Computed values

[HSE06] β-trisilicon tetranitride [P6₃/m, no. 176], P–P complex (P_Si–P_Si): net spin moment (charge +2) = 0 μB, net spin moment (charge 0) = 0 μB, net spin moment (charge -2) = 0 μB
[r²SCAN] B2 HfOs: nearest neighbours (Hf–Os) = 2.81 Å
[r²SCAN] diamond cubic elemental silicon, Al–Sb complex (Al_Si–Sb_Si): lowest energy found relative to the nearest pair (charge 0, 3.85 Å apart) = 0.33 eV, lowest energy found relative to the nearest pair (charge 0, 4.52 Å apart) = 0.35 eV, lowest energy found relative to the nearest pair (charge 0, 5.45 Å apart) = 0.40 eV
[r2SCAN with HSE06 band edges] zinc-blende ZnSe [F4̄3m, no. 216], Zn-site Hf (remark: further charges may be stable): emission width at 300 K (hole capture at charge +1) = 0.29 eV
[r2SCAN with HSE06 band edges] tetragonal perovskite lead titanium oxide, Ru interstitial (remark: further charges may be stable): transition level above valence band (+4/+3) = 0.72 eV, transition level below conduction band (+4/+3) = 2.34 eV, transition level above valence band (+3/+2) = 0.92 eV, transition level below conduction band (+3/+2) = 2.15 eV, transition level above valence band (+2/+1) = 1.28 eV, transition level below conduction band (+2/+1) = 1.79 eV
[r²SCAN] Sc-Zr-Cu compound Sc₂ZrCu [P4/mmm, no. 123], (100) slab, terminated by a half-occupied layer of Sc, with ZrCu beneath: surface energy = 1.7 J/m2
[HSE06] ordered PbZr₀.₅Ti₀.₅O₃ [P4mm, no. 99], O-site F, crystallographic site 1b, atomic coordinates (0.5, 0.5, 0.85) (remark: further charges may be stable): transition level above valence band (+1/0) = 2.91 eV, transition level below conduction band (+1/0) = 0.56 eV
[r2SCAN+U] NiIrO4 [Cmmm]: nearest neighbours (Ir–O) = 1.84 Å, nearest neighbours (Ni–O) = 2.00 Å